{"compound": "alpha-Al2O3", "space_group": "No. 167", "system": "Co interstitial, charge +2, spin 3/2, about Ci symmetry, nucleus: Al with 6 O at 1.83 to 2.01 Å, 3.69 Å from the atom with the most spin, mean of 2 alike", "method": "HSE06", "remark": "the isotropic part lacks core polarization", "smallest-magnitude principal component of A(²⁷Al) [MHz]": 0.67, "intermediate-magnitude principal value of the ²⁷Al hyperfine tensor [MHz]": 0.78, "principal ²⁷Al hyperfine coupling of largest magnitude [MHz]": 2.15}
{"compound": "amorphous phase of In-Ga-Zn-O with 2:3:1 cation stoichiometry", "system": "Ga atom (bonded to 4 O; 3.71 Å from the defect) at interstitial H (charge -1; as a hydroxyl; nearest metals Ga at 2.4 Å, Zn at 2.6 Å, In at 2.8 Å, Ga at 3.0 Å and Ga at 3.1 Å)", "method": "r²SCAN", "remark": "such values missed their lab check; a learned potential made the glass; metals trap two of the electrons, and in HSE06 such forms are almost never as stable as charge +1; includes a lasting rearrangement of the glass", "gallium-71 quadrupolar coupling C_Q [MHz]": 13.7, "EFG asymmetry parameter η": 0.53}
{"compound": "breaking of the Si-O bond in a cluster model of SiO2, Si(OH)2F-OSiH3, on reaction with HF2⁻ in the aqueous phase", "system": "with 4 extra explicit water molecules and 1 M etchant, via an associative route", "method": "ωB97M-V/C-PCM//B3LYP-D4", "remark": "this method missed its lab check; in ωB97M-V/SMD it lies below a neighboring minimum, so is no barrier from that side", "Gibbs free energy of the second transition state (H transfer) relative to the separated reactants at 25 °C [kJ mol⁻¹]": 27.5}
{"compound": "α-In2Se3-type Ga2Se3 monolayer", "system": "in a form with both metals fourfold, on its own relaxed lattice", "method": "r²SCAN", "remark": "not checked against measurements", "energy relative to the polar form [meV per 5-atom cell]": 4.65}
{"compound": "F-covered Ru(10-10) at a coverage of 13.1 F atoms/nm², starting from the clean surface", "system": "lateral cell area of 0.92 nm²", "method": "rev-vdW-DF2//r2SCAN+rVV10", "remark": "r2SCAN+rVV10 missed its lab check on level shifts; r2SCAN+rVV10's magnetism here may be an artefact", "work function (WF) [eV]": 6.85, "modification-induced work function change, ΔΦ [eV]": 1.84}
{"compound": "hydroxylated (101) face of α-cristobalite SiO2 with 4.9 OH nm⁻² present as single silanols", "system": "band of the bend of OH bonded to Si (mixed with the Si-O stretch of OH bonded to Si; motion of the slab's own bonds; one mode per cell) at the reacting site before the step O-H* + BCl3 → O-BCl2* + HCl, lateral cell size 1.6 nm²", "method": "PBEsol", "remark": "such values missed their lab check in r2SCAN+rVV10", "wave number (harmonic) [cm^-1]": 991}
{"compound": "isolated Zr adatom at the B-type step (triangular microfacet) on Rh(111)", "method": "transition-state theory on r2SCAN+rVV10 with PBEsol's prefactor", "remark": "this method missed its lab check on barriers; the slab's magnetism may be an artefact", "rate constant k(25 °C) per path for descent of the step by hopping [s⁻¹]": 0.00019, "rate constant k(100 °C) per path for descent of the step by hopping [s⁻¹]": 0.31, "rate constant k(250 °C) per path for descent of the step by hopping [s⁻¹]": 1500, "rate constant k(400 °C) per path for descent of the step by hopping [s⁻¹]": 160000}
{"compound": "ordered Hf0.5Zr0.5O2", "space_group": "No. 7", "system": "W substitutional on Hf, polar orthorhombic phase, Hf and Zr in alternate (001) planes, charge -1, spin 3/2, about C1 symmetry, nucleus: Zr with 7 O at 2.05 to 2.24 Å, 3.41 Å from the atom with the most spin", "method": "HSE06", "local spin population from Voronoi analysis [electrons]": 0.008, "PAW-sphere s spin population of the atom [electrons]": 0.003, "atomic d spin population ρ_d (PAW sphere) [electrons]": 0.005}
{"compound": "(Zn, La) co-substituted perovskite BaZrO3 (1 Zn on Zr sites and 2 La on Ba sites per 8 formula units)", "system": "stress-free P1 structure, lowest-energy arrangement identified", "method": "HSE06 on r2SCAN+rVV10 geometries", "remark": "not checked against measurements", "computed energy gap [eV]": 4.44}
{"compound": "fluorine interstitial close to the amorphous HfO2/amorphous InGaZn4O7 interface", "system": "1.9 Å into the amorphous InGaZn4O7 from interface 1, bonded to 2 Zn at charge -1, Fermi level at the VBM of amorphous InGaZn4O7, against F2 molecules", "method": "HISS", "remark": "one site in one model; includes a wider rearrangement of the stack; the defect moves or rebonds away from this site; not checked against measurements", "formation energy, charge state -1 [eV]": 0.23}
{"compound": "hydroxylated (0001) surface of wurtzite ZnO with 5.6 bridging OH groups per nm²", "system": "C atom (in C4H10Al; bonded to 3 H and C; 4.0 Å above the adsorbate-free surface's top heavy atom) of reacted AlEt3 (split into C4H10Al (on O) and C2H5 (on Zn)), surface concentration Γ = 0.92 nm⁻²", "method": "r2SCAN+rVV10", "remark": "the slab has an unscreened polarization field; other products may be lower", "d(C–H) [angstrom]": 1.09, "length of the C–C bond [angstrom]": 1.54}
{"compound": "Zn_4 on clean rutile TiO2(110)", "system": "lowest total energy among the structures sampled, no cluster-surface reaction", "method": "PBEsol", "remark": "the same calculation in r2SCAN+rVV10 missed its lab check; depends on the slab's thickness; the flat form isn't level", "E_b/n relative to isolated adatoms (positive = attractive) [eV]": 0.71, "single-atom removal energy, referenced to an isolated adatom on the surface [eV]": 0.69, "ΔE per atom relative to bulk metal [eV]": 0.62, "binding energy per atom relative to free atoms (positive = bound) [eV]": 0.96, "fragmentation energy, N → 2 + 2 atoms, both fragments adsorbed [eV]": 0.71}
{"compound": "Sb6 cluster adsorbed on clean MgO(100)", "system": "lowest-energy non-flat-lying structure", "method": "r2SCAN+rVV10", "minimum intra-cluster Sb-Sb bond length [angstrom]": 2.86, "shortest adsorbate–O(surface) distance [angstrom]": 3.11, "cluster charge by Bader (QTAIM) partitioning [e]": -0.11, "Σm_Hirshfeld over the cluster atoms (spin only) [Bohr magnetons]": 0.0, "cluster/support interaction energy with the isolated cluster kept at its adsorbed geometry (positive for attraction) [eV]": 1.07}
{"compound": "InGaZnO4 (space group R3m) doped with 1.4×10²¹ cm⁻³ I on 2.78% of the O sites", "system": "Ga and Zn each in their own layers, supercell of neutral dopants, dopant site with 1 Ga and 3 Zn nearest neighbors, lattice constants from undoped r2SCAN, SOC not included", "method": "r²SCAN", "remark": "the same calculation in HSE06 missed its lab check", "computed change in E_g on adding as many electrons to the undoped host in jellium [eV]": -0.002, "blue shift of the absorption edge of the undoped host at the same electron concentration in jellium [eV]": 1.355, "electron effective mass from the plasma frequency (undoped host in jellium, same n) [m_e]": 0.465, "bare plasma frequency ω_p of the dopant-free host with equally many electrons in jellium [eV]": 2.01}
{"compound": "surface reaction Hf(CH3O)* ⟶ Hf* + CH3O* over Si-terminated HfSi (210) in the b < c < a axis setting", "method": "harmonic transition-state theory on RPBE//rev-vdW-DF2", "remark": "the saddle has no imaginary mode on a rigid slab", "log10 of the rate constant of the forward reaction in s⁻¹ at 200 °C": -1.4, "log10 of the rate constant of the forward reaction in s⁻¹ at 300 °C": 1.1, "log10 of the rate constant of the forward reaction in s⁻¹ at 400 °C": 2.9, "log10 of the reverse rate coefficient in s⁻¹ per surface site at 300 °C, for unit coverages of the reacting species": 7.5}
{"compound": "ZnTe", "space_group": "F-43m", "system": "vacancy of Zn next to a vacancy of Zn, in its lowest form at each charge", "method": "r²SCAN", "remark": "the pair may not be bound; not checked against measurements", "ε(2-/3-) − E_v [eV]": 0.72, "linear pressure coefficient of ε(-2/-3) − E_VBM [meV/GPa]": -52, "d[E_C − ε(-2/-3)]/dP [meV/GPa]": 153}
{"compound": "amorphous indium zinc oxide with an atomic In:Zn ratio of 1:2", "system": "O atom (bonded to 2 In and 2 Zn at 2.00 to 2.22 Å) (the higher in coupling of 2 such), defect-free, melt-quenched sample 7", "method": "HSE06 on r2SCAN geometries", "remark": "such values missed their lab check; a learned potential made the glass", "NQCC C_Q for ¹⁷O [MHz]": 2.77}
{"compound": "BCl3 adsorbed on hydroxylated monoclinic ZrO2(001), with 7.5 bridging OH per nm²", "system": "coverage 0.93 per nm², intact", "method": "rev-vdW-DF2//r2SCAN+rVV10", "remark": "not checked against measurements", "adsorption energy, negative when adsorption is favourable [eV]": -1.74}
{"compound": "4H-SiC", "space_group": "P63mc", "system": "As on Si's site next to B on C's site, in its lowest form at each charge", "method": "r²SCAN", "remark": "not checked against measurements", "lowest of the three principal elastic dipole components, charge +1, Fermi level pinned to the VBM (positive = lattice dilation) [eV]": 5.3, "intermediate principal value of the force dipole tensor (elastic dipole, positive for dilation of the crystal) in the +1 charge state, E_F at the valence band top [eV]": 9.4, "largest elastic dipole eigenvalue at charge +1, Fermi energy at the valence-band maximum (positive if the lattice expands) [eV]": 13.8}
{"compound": "fluorinated monoclinic HfO2(001), with 7.6 bridging F per nm²", "system": "C atom (in C4F5; bonded to 2 F and C; one of 2 alike) of reacted hexafluorobutadiene (split into C4F5 (on Hf and O) and F (on Hf)), coverage 0.95 per nm²", "method": "HSE06 ΔSCF on r2SCAN+rVV10 geometries", "remark": "not checked against measurements; one of several forms of this termination; the surface is metastable, as it has a lower form; other products may be lower", "C 1s BE shift (reference: C attached to C and 2 F in C4F6 vapor) [eV]": -0.92}
{"compound": "a-SiO2/a-InGaZnO4 stack", "system": "Ga atom (bonded to 5 O at 1.87 to 2.07 Å; bonded to the added O; 2.9 Å into the amorphous InGaZnO4 from the interface) at interstitial O (charge -2; 4.4 Å into the amorphous InGaZnO4 from the interface) in a stack", "method": "HSE06", "remark": "one small model of the interface; atoms move off their sites", "q_Ga (IAO, ground state) [e]": 0.97}
{"compound": "the reaction Al(C2H5)3Cl* → Al(C2H5)2Cl* + C2H5* on Al/Ru-terminated RuAl(110)", "method": "harmonic transition-state theory on rev-vdW-DF2", "remark": "this method missed its lab check on barriers", "log10 of the reverse rate coefficient in s⁻¹ per surface site at 300 °C, for unit coverages of the reacting species": -1.6}
{"compound": "α-quartz GeO2", "system": "Y substitutional on Ge, charge 0, spin 1/2, about C1 symmetry, nucleus: Y with 6 O at 2.04 to 3.05 Å, part of the defect, 2.48 Å from the atom with the most spin", "method": "HSE06", "remark": "a lower, rearranged state exists", "local spin population from Voronoi analysis [electrons]": -0.007, "PAW-sphere s spin population of the atom [electrons]": -0.001, "site-projected net spin of p character (PAW sphere) [electrons]": -0.003, "atomic d spin population ρ_d (PAW sphere) [electrons]": -0.008}
{"compound": "clean (100) surface of copper", "system": "C atom (bonded to 3 C) of intact adsorbed Ru(EtCp)2, surface concentration Γ = 0.99 nm⁻²", "method": "PBEsol ΔSCF on r2SCAN+rVV10 geometries", "remark": "not checked against measurements; partly dissociated, with a bond stretched by over 18%", "core-level C 1s binding-energy shift (relative to C bonded to 3 C and Ru in gaseous Ru(EtCp)2, after adding the adsorbate-free surface's work function) [eV]": -0.84}
{"compound": "a single Sn adatom on TiN(111), with a full layer of NH in the places of the next N", "method": "RPBE", "remark": "the same calculation in r2SCAN+rVV10 missed its lab check on barriers; an idealized termination", "minimum activation energy for surface diffusion by hopping [eV]": 0.478}
{"compound": "N2OSi2", "space_group": "No. 36", "system": "vanadium substitutional on Si, net spin moment: 2 μB for charge -1, 3 μB for charge -2", "method": "HISS + one-dimensional multiphonon theory with HSE06 coupling", "remark": "such values missed their lab check badly, and real capture can be far faster", "direct MPE electron capture cross section at 300 K (initial charge -1) [cm²]": 7.3e-20}
{"compound": "amorphous phase of In-Ga-Zn-O with 1:1:4 cation stoichiometry", "system": "O atom (bonded to 1 In, 1 Ga and 2 Zn; 3.67 Å from the defect) at interstitial H (charge -1; as a hydroxyl; nearest metals Ga at 2.4 Å, Ga at 2.6 Å, Ga at 2.6 Å, Zn at 2.7 Å and Zn at 2.8 Å)", "method": "r²SCAN", "remark": "such values missed their lab check; a learned potential made the glass; it may ionize in a larger cell; metals trap two of the electrons, and in HSE06 such forms are almost never as stable as charge +1; includes a lasting rearrangement of the glass", "NQCC C_Q for ¹⁷O [MHz]": 1.76, "EFG asymmetry parameter η": 0.61}
{"compound": "MgBr2 (top)/SnSe2 (bottom) bilayer with antiparallel alignment and AbC AcB stacking", "system": "bottom-up stacking notation, uppercase anions, strained into a commensurate 1×1 cell", "method": "optB86b-vdW", "remark": "not checked against measurements; sensitive to the choice of valence shells", "interlayer gap Δz between the interfacial atomic planes [angstrom]": 3.222}
{"compound": "La at the Cu(111)/TiN(111) coincidence interface with N-terminated TiN", "system": "substitution at the most open Cu site, coverage one solute per 0.66 nm², 4 and 3 surface cells matched, relative rotation 30°, TiN strained -2.4% and -2.4%", "method": "r²SCAN", "remark": "not checked against measurements; an idealized interface, with no sites tried inside the TiN; may depend strongly on the coverage; the two sides sheared, so it depends on the coverage", "impurity segregation energy with respect to the substitutional position in bulk Cu (negative = attractive) [eV]": 0.34}
{"compound": "polar orthorhombic (Pca21) HfO2 with Y on 12.5% of the cation sites and compensating vacancies on 3.12% of the O sites", "system": "(111) film at +2% biaxial strain, one quasi-random Hf28Y4O62 cell, lowest unconstrained path found for polarization reversal in 32 formula units", "method": "r²SCAN", "remark": "not checked against measurements", "ferroelectric switching barrier [meV per formula unit]": 28.9}
{"compound": "amorphous gallium zinc oxide with an atomic Ga:Zn ratio of 1:1", "system": "H on metal at an O vacancy holding two H (charge +2)", "method": "LAK on r2SCAN geometries", "remark": "such values missed their lab check, which had only other elements; a learned potential made the glass; some sites include a lasting rearrangement of the glass", "arithmetic mean of the ²H C_Q magnitudes at 8 sites [MHz]": 0.077, "²H C_Q magnitude (min. of 8 sites) [MHz]": 0.057, "upper end of the range of ²H C_Q magnitudes at 8 sites [MHz]": 0.114, "site-to-site variation in the absolute ²H quadrupole coupling constant C_Q (1σ, 8 sites) [MHz]": 0.017}
{"compound": "IrO2", "space_group": "No. 136", "system": "Ga dissolved, Δμ_i ≤ 0 and vacancy E_f ≥ 0 as the only bounds on the rich limits, no limits from other compounds", "method": "PBEsol on r2SCAN geometries", "remark": "the same calculation in r2SCAN missed its lab check", "equilibrium E_a for Ir-vacancy-assisted diffusion from the ground-state site, Ir-rich [eV]": 7.75, "Q (V_Ir mechanism, equilibrium, O-rich, from the most stable site) [eV]": 5.09}